Simulation summary

compound & space group & method & result \\
\hline
Ir1 Ni6 Zn5 & Immm, orthorhombic & r2SCAN meta-GGA & Vzz(Ir) -5.00 ×10²¹ V/m²; electric field gradient asymmetry η at the iridium nucleus 0.72; magnitude of CQ(Ir) 98.6 MHz; highest ν_NQR(Ir) 53.4 MHz \\
BaPt2In2 & P4/nmm & r2SCAN meta-GGA & Vzz(Ba) -0.10 ×10²¹ V/m²; magnitude of CQ(Ba) 0.560 MHz; highest ν_NQR(Ba) 0.280 MHz \\
Ir2 La6 Ru1 & P21/c, monoclinic & r2SCAN meta-GGA & Vzz(Ir) -21.6 ×10²¹ V/m²; electric field gradient asymmetry η at the iridium nucleus 0.18 \\
Al2 Co2 Fe1 Hf2 Ir1 & P-4m2, tetragonal & r2SCAN meta-GGA & Vzz(Hf) 5.74 ×10²¹ V/m²; magnitude of CQ(Hf) 467 MHz; highest ν_NQR(Hf) 93.7 MHz \\
SrMgAgAu & R3m & r2SCAN meta-GGA & Vzz(Au) 20.4 ×10²¹ V/m²; electric field gradient asymmetry η at the gold nucleus 0.00 \\
Au2 La5 N2 & Ima2, orthorhombic & r²SCAN+rVV10 & Vzz(Au) 17.8 ×10²¹ V/m²; electric field gradient asymmetry η at the gold nucleus 0.77; magnitude of CQ(Au) 236 MHz; highest ν_NQR(Au) 129 MHz \\
Au1 Pt1 Ti2 & P4/mmm, tetragonal & r2SCAN meta-GGA & Vzz(Pt) -11.9 ×10²¹ V/m²; electric field gradient asymmetry η at the platinum nucleus 0.00 \\
Zr4Rh3Pt & Pm & r2SCAN meta-GGA & Vzz(Pt) 16.1 ×10²¹ V/m²; electric field gradient asymmetry η at the platinum nucleus 0.73 \\
Ir1 Pd3 Y4 & Pmm2, orthorhombic & r2SCAN meta-GGA & Vzz(Ir) -14.9 ×10²¹ V/m²; electric field gradient asymmetry η at the iridium nucleus 0.18; magnitude of CQ(Ir) 294 MHz; highest ν_NQR(Ir) 148 MHz \\
Au3 La4 Pt1 & Pmm2, orthorhombic & r2SCAN meta-GGA & Vzz(Pt) 12.8 ×10²¹ V/m²; electric field gradient asymmetry η at the platinum nucleus 0.60 \\
Ba6 Pd1 Rh2 & P-31m, trigonal & r2SCAN meta-GGA & Vzz(Pd) 0.43 ×10²¹ V/m²; electric field gradient asymmetry η at the palladium nucleus 0.32; magnitude of CQ(Pd) 6.82 MHz; highest ν_NQR(Pd) 2.01 MHz \\
Co1 Ir1 Pd1 & Pmmn, orthorhombic & r2SCAN meta-GGA & Vzz(Ir) 5.84 ×10²¹ V/m²; electric field gradient asymmetry η at the iridium nucleus 0.01 \\
Ir1 La1 Mg1 & Pnma, orthorhombic & r2SCAN meta-GGA & Vzz(Ir) -22.0 ×10²¹ V/m²; electric field gradient asymmetry η at the iridium nucleus 0.28; magnitude of CQ(Ir) 434 MHz; highest ν_NQR(Ir) 220 MHz \\
Au2 Mg5 Pd1 Sn2 & P4/mbm, tetragonal & r2SCAN meta-GGA & Vzz(Au) 11.4 ×10²¹ V/m²; electric field gradient asymmetry η at the gold nucleus 0.25 \\
La6CoRh2Ir & R3 & r2SCAN meta-GGA & Vzz(Ir) -13.3 ×10²¹ V/m²; electric field gradient asymmetry η at the iridium nucleus 0.00 \\
Y5PtGa2 & I4/mcm & r2SCAN meta-GGA & Vzz(Pt) -7.88 ×10²¹ V/m²; electric field gradient asymmetry η at the platinum nucleus 0.00 \\
ZrTi2AuC & P4/mmm & r2SCAN meta-GGA & Vzz(Au) 3.47 ×10²¹ V/m²; electric field gradient asymmetry η at the gold nucleus 0.00; magnitude of CQ(Au) 45.9 MHz; highest ν_NQR(Au) 22.9 MHz \\
Al4 Ni1 Pt3 & R3, rhombohedral & r2SCAN meta-GGA & Vzz(Pt) -1.48 ×10²¹ V/m²; electric field gradient asymmetry η at the platinum nucleus 0.35 \\
Ac1 Na1 O6 Os1 & P312, trigonal & r2SCAN meta-GGA & Vzz(Os) -0.75 ×10²¹ V/m²; electric field gradient asymmetry η at the osmium nucleus 0.00; magnitude of CQ(Os) 15.6 MHz; highest ν_NQR(Os) 7.81 MHz \\
C18H18AuN6NaO2S6 & P-1, triclinic & r²SCAN+rVV10 & Vzz(Au) 19.9 ×10²¹ V/m²; electric field gradient asymmetry η at the gold nucleus 0.65 \\
Nb4PtC2 & Cmcm & r2SCAN meta-GGA & Vzz(Pt) 23.0 ×10²¹ V/m²; electric field gradient asymmetry η at the platinum nucleus 0.67; electric field gradient asymmetry η at the carbon nucleus 0.15 \\
Al3 Ir2 La1 & P6/mmm, hexagonal & r2SCAN meta-GGA & Vzz(Ir) 3.13 ×10²¹ V/m²; electric field gradient asymmetry η at the iridium nucleus 0.00 \\
Pt1 Si3 Sr2 & Fmmm, orthorhombic & r2SCAN meta-GGA & Vzz(Pt) 40.1 ×10²¹ V/m²; electric field gradient asymmetry η at the platinum nucleus 0.01 \\
Au1 Cr1 Pd14 & P4/mmm, tetragonal & r2SCAN meta-GGA & Vzz(Cr) 0.68 ×10²¹ V/m²; magnitude of CQ(Cr) 2.46 MHz; highest ν_NQR(Cr) 1.23 MHz; Vzz(Au) 2.51 ×10²¹ V/m²; electric field gradient asymmetry η at the gold nucleus 0.00 \\
Au1 In4 Zr5 & P4/mmm, tetragonal & r2SCAN meta-GGA & Vzz(Au) -18.4 ×10²¹ V/m²; electric field gradient asymmetry η at the gold nucleus 0.00; magnitude of CQ(Au) 244 MHz; highest ν_NQR(Au) 122 MHz \\
Ag1 Au1 Pd2 & I4/mmm, tetragonal & r2SCAN meta-GGA & Vzz(Au) -4.13 ×10²¹ V/m²; electric field gradient asymmetry η at the gold nucleus 0.00; magnitude of CQ(Au) 54.6 MHz; highest ν_NQR(Au) 27.3 MHz \\
Ni3Pd2AuSe8 & R3m & r2SCAN meta-GGA & Vzz(Au) -8.63 ×10²¹ V/m²; electric field gradient asymmetry η at the gold nucleus 0.00; magnitude of CQ(Au) 114 MHz; highest ν_NQR(Au) 57.1 MHz \\
Sc2MgPt2 & P4/mbm & r2SCAN meta-GGA & Vzz(Pt) 12.9 ×10²¹ V/m²; electric field gradient asymmetry η at the platinum nucleus 0.31 \\
Br5 Ca1 Cs1 Hg1 & C2/c, monoclinic & r²SCAN+rVV10 & Vzz(Hg) -10.9 ×10²¹ V/m²; electric field gradient asymmetry η at the mercury nucleus 0.02; magnitude of CQ(Hg) 102 MHz; highest ν_NQR(Hg) 51.1 MHz \\
BaIr4B4 & P42/n & r2SCAN meta-GGA & Vzz(Ir) -11.2 ×10²¹ V/m²; electric field gradient asymmetry η at the iridium nucleus 0.29 \\
Ir1 Pt1 Sc1 Zn1 & Pmmm, orthorhombic & r2SCAN meta-GGA & Vzz(Ir) 18.6 ×10²¹ V/m²; electric field gradient asymmetry η at the iridium nucleus 0.71 \\
Ca8 Mg2 Pt1 & C2/m, monoclinic & r2SCAN meta-GGA & Vzz(Pt) -23.7 ×10²¹ V/m²; electric field gradient asymmetry η at the platinum nucleus 0.23 \\